First-principles data

Task: estimate the scalar-relativistic r²SCAN result for an isolated neutral F–Ar atom pair (lowest electronic state found, relative to the separated-atom limit) (remark: not checked against measurements).
Answer: interaction energy at a separation of 0.8 Å 82.26 eV, interaction energy at a separation of 0.9 Å 48.80 eV, interaction energy at a separation of 1 Å 30.04 eV, interaction energy at a separation of 1.1 Å 19.28 eV, interaction energy at a separation of 1.2 Å 12.85 eV and interaction energy at a separation of 1.3 Å 8.726 eV